Computed values

Compound & Symmetry & System & Theory & Remark & Result \\
\hline
V$_{2}$WSi$_{2}$ & P4/mbm & - & N12 & doubtful: it includes the strain energy of another functional's geometry & formation energy -0.58 eV/atom \\
Mg5YAg6 & P2/m & - & OFR2 & - & calculated band gap 0.00 eV \\
(001)-oriented Mg$_{8}$PdAu$_{2}$ surface & Immm & film 6.2 angstroms in thickness & r²SCAN & - & mean distance to the nearest neighbour 2.746 Å; distance between the film's outermost nuclei 4.291 Å; shortest distance between two atoms 2.650 Å \\
(001)-oriented ZrBi surface & P4/nmm & film 12.6 angstroms in thickness & r²SCAN & - & mean distance to the nearest neighbour 3.027 Å; distance between the film's outermost nuclei 10.56 Å; shortest distance between two atoms 3.022 Å \\
ZrSn$_{4}$S$_{10}$ & - & sulfur-site phosphorus ($\mathrm{P_{S}}$) (site 2 of 5) in a sheet, 1 of 20 replaced & r²SCAN & doubtful & ionization potential 6.54 eV \\
Zr$_{4}$CO & Pnc2 & neutral zirconium self-interstitial ($\mathrm{Zr_{i}}$), 24-atom supercell, elemental reference states & AM05 & doubtful: it includes the strain energy of another functional's geometry & formation energy 4.47 eV \\
Sn$_{4}$S$_{5}$Te$_{3}$ & P3m1 & sulfur-site chlorine ($\mathrm{Cl_{S}}$) (site 4 of 5), 1 of 15 replaced & revTPSS & - & density of states within about 0.4 eV of the Fermi level 0.375 states/eV per atom \\
(10$\bar{1}$0)-oriented MgScGa surface & P6$_{3}$/mmc & film 12.3 angstroms in thickness & optB88-vdW & - & calculated band gap 0.00 eV \\
M-GdTaO$_{4}$ & - & tantalum-site iridium ($\mathrm{Ir_{Ta}}$), 1 of 4 replaced & HSE06 & doubtful & calculated widest gap near the Fermi level 1.534 eV \\
BaSnNb2O8 & C2/m & - & HSE06 & - & lattice constant a 9.193 Å; lattice constant b 5.974 Å; lattice constant c 7.727 Å; density 4.460 g/cm³; mean distance to the nearest neighbour 1.919 Å; β of the conventional cell 90.88 ° \\
Ni$_{6}$AgS$_{8}$ & R$\bar{3}$ & sulfur-site bromine ($\mathrm{Br_{S}}$) (next to 1 Ag and 3 Ni), 1 of 16 replaced & HSE06 & doubtful: it includes the strain energy of another functional's geometry & substitution energy 0.03 eV \\
(001)-oriented Nb$_{4}$Au surface & C2/m & film 21.7 angstroms in thickness & r2SCAN+rVV10 & - & calculated band gap 0.00 eV \\
Y$_{2}$CoS$_{2}$Te$_{2}$O$_{14}$ & P$\bar{1}$ & yttrium-site lutetium ($\mathrm{Lu_{Y}}$), 1 of 4 replaced & PBEsol & - & substitution energy 0.37 eV \\
(100)-oriented Cs$_{4}$RhO$_{4}$ surface & I4/m & film 17.2 angstroms in thickness & PBEsol & not the ground state & magnetic moment 0.33 μB/atom \\
(001)-oriented BeP$_{2}$ surface & P2$_{1}$/c & film 6.9 angstroms in thickness & PBEsol+D3(BJ) & - & ionization potential 5.10 eV \\
Mg$_{2}$NH & Fd$\bar{3}$m & - & PBEsol & - & volume 11.1 Å³/atom \\
(110)-oriented Sr$_{2}$ZnPAs surface & Cmc2$_{1}$ & film 12.2 angstroms in thickness & optB88-vdW & doubtful: it includes the strain energy of another functional's geometry & surface energy 1.01 J/m2 \\
Ta$_{2}$RuSi$_{2}$ & C2/m & ruthenium-site copper ($\mathrm{Cu_{Ru}}$), 1 of 6 replaced & PET-OMat-S+D3(BJ) (machine-learned potential) & - & substitution energy 1.89 eV \\
SrBe$_{2}$P$_{2}$ & I4/mmm & neutral phosphorus vacancy defect ($\mathrm{v_{P}}$), 25-atom supercell, elemental reference states & WC & doubtful: it includes the strain energy of another functional's geometry & formation energy 3.15 eV \\
(001)-oriented Nb$_{4}$SbSe$_{8}$ surface & F$\bar{4}$3m & film 15.8 angstroms in thickness & r²SCAN & - & density of states within about 0.2 eV of the Fermi level 0.427 states/eV per atom \\
SnZrS3 & Pnma & (010) surface, 3.7 Å film & r2SCAN+D3(BJ) & - & ionization potential 6.43 eV \\
LuMn4Al8 & C2/m & - & r²SCAN & - & lattice constant a 9.969 Å; lattice constant b 8.704 Å; lattice constant c 4.862 Å \\
Sr$_{7}$PbO$_{8}$ & Fm$\bar{3}$m & - & r2SCAN+rVV10 & doubtful: the cell and its end members may not have kept one structure & energy of mixing from PbO and SrO in the Pbcm structure 8.957 meV/atom \\
(11$\bar{2}$0)-oriented Ca$_{4}$N$_{2}$ClI surface & R$\bar{3}$m & film 3.7 angstroms in thickness & PBEsol & - & calculated smallest direct gap 1.200 eV \\
VPd$_{3}$Te$_{8}$ & C2/m & tellurium-site bromine ($\mathrm{Br_{Te}}$) (site 1 of 3), 1 of 24 replaced & PBEsol & not the ground state & density of states within about 0.4 eV of the Fermi level 0.571 states/eV per atom; spin polarisation near the Fermi level 19.26 %; net spin moment of the cell 5.215 μB; largest spin moment on one atom 1.758 μB \\
(11$\bar{2}$0)-oriented TaW$_{3}$N$_{4}$ surface & P$\bar{6}$m2 & film 4.3 angstroms in thickness & r2SCAN+SOC & - & work function 4.16 eV \\
Li$_{2}$SnF$_{6}$ & P4$_{2}$/mnm & neutral fluorine vacancy defect ($\mathrm{v_{F}}$) (site 1 of 2), simulation box of 36 atoms & DD-RSH-CAM & doubtful & calculated widest gap near the Fermi level 4.991 eV \\
(110)-oriented Sr$_{5}$N$_{2}$S$_{2}$ surface & C2/m & film 13.4 angstroms in thickness & HSE06 & - & electron affinity 2.09 eV \\
Ag6ZnSn2 & Immm & (110) surface, 8.5 Å film & HSE06 & - & calculated band gap 0.00 eV \\
NaSr$_{3}$Sb$_{2}$H & Immm & - & HSE06 & - & calculated band gap 1.48 eV \\
Ti$_{2}$Ir$_{9}$Ni & P4/mmm & neutral nickel vacancy defect ($\mathrm{v_{Ni}}$), simulation box of 48 atoms & PBEsol & - & density of states within about 0.4 eV of the Fermi level 0.920 states/eV per atom \\
(10$\bar{1}$0)-oriented Sc$_{3}$RhIn$_{3}$Sn$_{2}$ surface & P$\bar{6}$2m & film 6.3 angstroms in thickness & HSE06 & - & density of states within about 0.2 eV of the Fermi level 0.582 states/eV per atom \\